ωB97M-V//r2SCAN+rVV10 predicts that the etch step (*Si)3SiH + HCl(g) → (*Si)3SiCl + H2(g) (HCl replacing H) on Si(111), with one H on each top Si atom (1.15 nm² cell) (remark: not checked against measurements) has an E_ads before reaction (negative = bound) of -0.12 eV, an energy change of reaction, separated reactants to products after desorption of -0.84 eV, an energy of reaction from the isolated reactants to the adsorbed products, without desorption of -0.88 eV and a desorption energy of the product molecule of 0.04 eV.